Computed values

## K2SrPaSe4 (P2/m)
r2SCAN+rVV10 results
electron density of states mass: 6.3 m_e
effective density of conduction states at 300 K: 4e+20 per cm³
distance to the next conduction band of its spin: 0.10 eV
hole density of states mass: 24 m_e
effective density of valence states at 300 K: 3e+21 per cm³
distance to the next valence band of its spin: 1.47 eV

## Zr3Fe20B6 (Fm-3m)
DFT (r2SCAN) results
states at the Fermi level: 0.56 per eV per atom

## BaPd4SbAs2 (P4/mmm)
DFT (r2SCAN) results
electrons per atom (filled shells, Sb 5p): 3.3
band centre from the Fermi level (filled shells, Sb 5p): -4.23 eV
electrons per atom (filled shells, As 4s): 1.7
band centre from the Fermi level (filled shells, As 4s): -11.23 eV
electrons per atom (filled shells, As 4p): 3.8
band centre from the Fermi level (filled shells, As 4p): -3.44 eV

## C10H6F3LiN6 (P-1)
r2SCAN+rVV10 results
electron mass (at 3° from a): 11 m_e
electron mass (at 16° from c): 49 m_e